Calculated properties

| formula | space group | system | functional | remark | substitutional energy [eV] |
|---|---|---|---|---|---|
| wurtzite aluminum nitride | P6_3mc | antimony-on-aluminum substitution (SbAl), on 1 of 36 sublattice sites | N12 | doubtful: it includes the strain energy of another functional's geometry | 6.42 |
| NaInSe2 (sodium indium selenide) | R-3m | mercury-on-indium substitution (HgIn), on 1 of 7 sublattice sites | PET-OMat-S (machine-learned potential) | - | 1.80 |
| InGa7Sb8 | Cm | Bi substituting for Sb (site 8 of 8), 1 in 24 | vdW-DF | doubtful: it includes the strain energy of another functional's geometry | 0.29 |
| InGaAl2P4 | I-4 | Ge substituting for Al (site 2 of 2), 1 in 10 | hybrid DFT (HSE06) | doubtful: it includes the strain energy of another functional's geometry | 2.57 |
| Sc2Rh5CuB2 (scandium rhodium copper boride) | P4/mbm | lithium-on-copper substitution (LiCu), on 1 of 4 sublattice sites | vdW-DF2 | doubtful: it includes the strain energy of another functional's geometry | -0.65 |
| Zr2TiC (zirconium titanium carbide) | P-6m2 | phosphorus-on-carbon substitution (PC), on 1 of 8 sublattice sites | DFT (r2SCAN) | - | 0.20 |
| Hg4S3Se | P3m1 | tellurium-on-selenium substitution (TeSe) (site 2 of 2), on 1 of 6 sublattice sites | hybrid DFT (HSE06) | doubtful: it includes the strain energy of another functional's geometry | 0.29 |
| Sc5Se4 (scandium selenide) | I4/m | bromine-on-selenium substitution (BrSe), on 1 of 12 sublattice sites | DFT (PBEsol) | - | 1.17 |
| Fe3Ir | P4/mmm | Ni substituting for Ir, 1 in 8 | DFT (PBEsol) | - | 0.27 |
| Pt5Sn2 intermetallic | P4/mmm | palladium-on-platinum substitution (PdPt) (12-fold site), on 1 of 20 sublattice sites | SevenNet-0 (machine-learned potential) | - | -0.32 |
| La2Cu2O5 (lanthanum copper oxide) | Pbam | arsenic-on-copper substitution (AsCu), on 1 of 8 sublattice sites | DFT-LDA | doubtful: it includes the strain energy of another functional's geometry | -0.55 |
| Ca2TiNi3As4 (calcium titanium nickel arsenide) | C222 | tin-on-arsenic substitution (SnAs) (site 2 of 3), on 1 of 12 sublattice sites | DFT (PBEsol) | - | 0.83 |
| HfZrNb2Sn2 intermetallic | I4mm | aluminum-on-tin substitution (AlSn) (next to 4 Hf, 4 Nb and 1 Zr), on 1 of 10 sublattice sites | DFT (PBEsol) | - | 0.35 |
| CZTS (Cu2ZnSnS4) | I-42m | germanium-on-zinc substitution (GeZn), on 1 of 4 sublattice sites | SevenNet-l3i5 (machine-learned potential) | - | 1.68 |
| MgCu4Zn3 intermetallic | P4/mmm | indium-on-zinc substitution (InZn) (site 3 of 3), on 1 of 12 sublattice sites | DFT (PBEsol) | - | 0.48 |
| Ca3PdZn8 intermetallic | C2/m | sodium-on-calcium substitution (NaCa) (16-fold site), on 1 of 9 sublattice sites | hybrid DFT (HSE06) | - | 0.71 |
| Au12Ag3Al intermetallic | P4/mmm | mercury-on-gold substitution (HgAu) (site 2 of 5), on 1 of 24 sublattice sites | SevenNet-l3i5 (machine-learned potential) | - | 0.65 |
| AgBC4N4 | P-43m | Al substituting for N, 1 in 16 | SevenNet-0 (machine-learned potential) | - | 2.82 |
| Ti5Sn3 | P63/mcm | Y substituting for Ti (15-fold site), 1 in 20 | SevenNet-0 (machine-learned potential) | - | -0.45 |
| WSnS2Te2 | P1 | selenium-on-sulfur substitution (SeS) (site 1 of 4), on 1 of 8 sublattice sites | DFT-LDA | doubtful: it includes the strain energy of another functional's geometry | 0.44 |
| Cd3HgSe2Te2 | Cmm2 | arsenic-on-tellurium substitution (AsTe), on 1 of 8 sublattice sites | DFT (r2SCAN) | doubtful | 1.40 |
| VTe2H | R3m | niobium-on-vanadium substitution (Nb_V), on 1 of 13 sublattice sites | DFT-LDA | doubtful: it includes the strain energy of another functional's geometry | -0.63 |
| Na2PSe3 | Cmce | silicon-on-phosphorus substitution (SiP), on 1 of 4 sublattice sites | hybrid DFT (HSE06) | doubtful: it includes the strain energy of another functional's geometry | 0.61 |
| Ti2Si3C5 | I-4m2 | hafnium-on-titanium substitution (HfTi), on 1 of 10 sublattice sites | MACE-MPA-0 (machine-learned potential) | - | -0.01 |